Calculated properties

- La4YBi5 (No. 87): r2SCAN+rVV10 plasma frequency 1.24 eV, √⟨v_F²⟩ 4.77 ×10⁵ m/s, ρ_0λ product 158 ×10⁻¹⁶ Ω m², minimum plasma frequency 1.22 eV, largest intraband plasma frequency 1.24 eV, resistivity–mean free path product along the best axis 157 ×10⁻¹⁶ Ω m²
- CuCr2O6 (P-1): r2SCAN+U effective density of states in the valence band at 300 K 6.7e+19 cm^-3, energy offset ΔE to the next same-spin valence band 0.28 eV, magnitude of the VBM offset between spin channels 0.74 eV
- SrPd4In2Ga (No. 166): r2SCAN real part of the dielectric function at 633 nm -7.0, imaginary permittivity ε″ at 633 nm 9.8
- TlCuMnCl6 (No. 5): r2SCAN+U+rVV10 shifted to the HSE06 gap static index of refraction (electronic only) 2.24, optical dielectric constant 5.03, refractive index at a wavelength of 589 nm 1.94, Δn (long-wavelength limit) 0.394, optical birefringence at 589 nm 0.553, energy at which direct absorption first reaches 1 per micrometre 1.36 eV
- K4Co3F12 (No. 12): r2SCAN+U conduction-band density-of-states effective mass 14 mₑ, conduction-band effective DOS at 300 K 1.3e+21 cm^-3, energy separation to the next conduction band of the same spin 0.00 eV, spin splitting between the conduction band edges 2.53 eV, effective mass of a hole (m*_h) 35 mₑ, m*_DOS,h 14 mₑ
- V4FeRu3 (No. 47): r2SCAN ⟨V_Bader⟩(V) 9.6 Å3, ⟨V_Bader⟩(Fe) 13.3 Å3, ⟨V_Bader⟩(Ru) 17.8 Å3
- CsPt(HF2)F4 (No. 5): r2SCAN Cs 5p orbital occupancy per atom 6.0, occupied Cs 5p band center relative to the valence band maximum -5.27 eV, Pt 5d orbital occupancy per atom 7.4, occupied Pt 5d band center relative to the valence band maximum -3.20 eV, H 1s orbital occupancy per atom 0.3, occupied H 1s band center relative to the valence band maximum -8.58 eV
- InTi3S6 (R-3): r2SCAN average net Bader charge per In atom 0.82 e, average net Bader charge per Ti atom 1.82 e, average net Bader charge per S atom -1.05 e
- V5Mn4Fe (No. 123): r2SCAN V–Fe nearest-neighbor distance 2.57 Å, V–Mn nearest-neighbor distance 2.57 Å
- BaB2S4 (R-3): r2SCAN+rVV10 principal EFG component V_zz at the B site 2.47 ×10²¹ V/m², η of the EFG at B 0.28, size of the B NMR quadrupolar coupling C_Q 2.42 MHz, highest nuclear quadrupole resonance frequency of boron 1.23 MHz
- Na3Cu2SbO6 (C2/m): r2SCAN+U Cu 3d orbital occupancy per atom 9.2, occupied Cu 3d band center relative to the valence band maximum -3.18 eV, Sb 5s orbital occupancy per atom 0.7, occupied Sb 5s band center relative to the valence band maximum -7.82 eV, Sb 5p orbital occupancy per atom 1.1, occupied Sb 5p band center relative to the valence band maximum -4.56 eV
- Au3Si (No. 59): r2SCAN ε″ (interband, 3 eV) 11, ε″ (interband, 5 eV) 5.1
- K3Nd2ErO6 (No. 12): r2SCAN effective mass of electrons 0.72 mₑ
- Rb3LiTi7O16 (No. 1): r2SCAN energy above the hull (EAH) 0.0 meV/atom, crystal binding energy relative to isolated atoms 6.14 eV/atom, theoretical density 3.88 g cm⁻³
- K2PtS2 (No. 71): r2SCAN with spin–orbit coupling r2SCAN+SOC band gap 1.49 eV
- Sr4BiSe2 (No. 63): r2SCAN+rVV10 cell volume per atom 35 Å3/atom